DFT results

Formula  Case  Functional  Remark  Result
Ga-vacancy defect near the interface of a pseudomorphically strained Al0.5Ga0.5N epilayer on GaN(0001)  Ga-polar (0001) GaN/Al0.5Ga0.5N interface 1, 1.6 Å into the Al0.5Ga0.5N, site with 4 N bonds  HSE06  one site in one model; a metastable level; a broken-symmetry spin state; this method missed its lab check  ε_vert(+1→0) − E_VBM(GaN) 1.00 eV; Franck-Condon relaxation energy in charge state 0 after the vertical transition from +1 0.37 eV; ε_vert(0→+1) − E_VBM(GaN) 0.26 eV; Franck-Condon relaxation energy in charge state +1 after the vertical transition from 0 0.37 eV; offset ΔQ of the potential energy minima in the configuration coordinate diagram, +1/0 1.4 amu^½ Å
near-interfacial oxygen vacancy in the HfO2/GaN(0001) system  a-HfO2/GaN(000-1) N-face, interface 2, 4.7 Å into the a-HfO2, site bonded to 3 Hf  HSE06  one site in one model; one charge is only metastable; the glass itself may hold the carrier; not converged with the cell's size; a lower structure may be missing; this method missed its lab check; includes rebonding  ε_vert(+1→+2) − E_VBM(GaN) 2.07 eV; Franck-Condon relaxation energy in charge state +2 after the vertical transition from +1 1.71 eV; offset ΔQ of the potential energy minima in the configuration coordinate diagram, +2/+1 11.0 amu^½ Å
interstitial oxygen close to the interface between Al2O3 and GaN(0001)  0.0 Å into the GaN from interface 2, the N face, (000-1), of GaN against Al2O3, bonded to 3 Ga at charge +2, bonded to 3 Al at charge -2  HSE06  one site in one model; a metastable level; not converged with the cell's size; its depth differs with its charge; this method missed its lab check; includes rebonding  ε_vert(-1→-2) − E_VBM(GaN) 2.73 eV; Franck-Condon relaxation energy in charge state -2 after the vertical transition from -1 1.82 eV; offset ΔQ of the potential energy minima in the configuration coordinate diagram, -1/-2 8.6 amu^½ Å